formula & symmetry & case & method & remark & E$_{surf}$ [J m⁻²] \\
\hline
monoclinic As4 Ba3 Cu6 Mg6 P8 Sr6(134) surface & C2/m & - & r²SCAN & - & 0.8 \\
ε-Ti2N & P42/mnm & (101) surface & r²SCAN & - & 2.8 \\
LaCu3Ni4O12 & Im-3 & (310) surface & r²SCAN & - & 1.4 \\
cubic Fe1 Ru2 Ta1(211) surface & Fm-3m & - & r²SCAN & - & 3.0 \\
triclinic Ag15 Al1 Cd8 Ge7 Mg1 Se32(101) surface & P1 & - & r²SCAN & - & 0.3 \\
Ba4Zn5As4O3 & C2221 & (170) surface & r²SCAN+rVV10 & - & 0.8 \\
MoSi7Se8S7Cl & P1 & (100) surface & r²SCAN+rVV10 & - & 0.1 \\
hexagonal Pd1 Xe35(20-21) surface & P-6m2 & - & r²SCAN+rVV10 & perhaps lowered by a distortion & 0.0 \\
tetragonal Ge1 Hf2 Pt2 Sn1(112) surface & I-42d & - & r²SCAN+rVV10 & - & 2.0 \\
Zr6GeSb & P-4 & (100) surface & r²SCAN & - & 1.6 \\
orthorhombic Ga1 In1 N2(110) surface & Pna2$_1$ & - & r²SCAN & - & 1.7 \\
triclinic Ag5 Bi1 Cs12 Cu1 Te24 V5(001) surface & P1 & - & r²SCAN+rVV10 & - & 0.2 \\
rhombohedral Ba1 La1 S2(10-14) surface & R-3m & - & r²SCAN & - & 0.5 \\
monoclinic Nb3 O20 V7(100) surface & Cm & - & r²SCAN & - & 1.0 \\
orthorhombic Br9 Ca1 Cs3 Sn2(120) surface & Pnma & - & r²SCAN+rVV10 & - & 0.3 \\
cubic Cd1 Tb2 Te4(311) surface & Fd-3m & - & r²SCAN+rVV10 & - & 0.6 \\
Sc2Ge2O7 & P41212 & (101) surface & r²SCAN & - & 1.2 \\
NiAs-type magnesium sulfide(10-12) surface & - & - & r²SCAN & - & 0.8 \\
Ag2BiBr2F3 & C2/m & (40-1) surface & r²SCAN & perhaps lowered by a distortion & 0.1 \\
monoclinic Ge1 Ni2 P1 Sr2(10-1) surface & P2$_1$ & no spin & r²SCAN & - & 1.0 \\
rhombohedral Al1 As1 Ga1 Sb1(01-18) surface & R3m & - & r²SCAN+rVV10 & - & 0.8 \\
Mg3Cu2 & P4132 & (310) surface & r²SCAN & - & 1.0 \\
cubic Ca1 Cd3 S4(100) surface & Pm-3m & - & r²SCAN & - & 0.3 \\
tetragonal Ge1 O4 Pd1 Rb2(111) surface & P4$_2$/n & - & r²SCAN & - & 0.4 \\